DFT results

Calculations on electrons as charge carriers in beta-BeO with PBEsol on HSE06 bands yield a 300 K charge-carrier drift mobility parallel to the a-axis of 410 cm2/V·s and a c-axis drift mobility (300 K) of 510 cm2/V·s. Calculations on hole carriers in chalcopyrite CuBSe2 with PBEsol on HSE06 bands+SOC yield a 300 K charge-carrier drift mobility parallel to the a-axis of 680 cm2/V·s and a c-axis drift mobility (300 K) of 1000 cm2/V·s.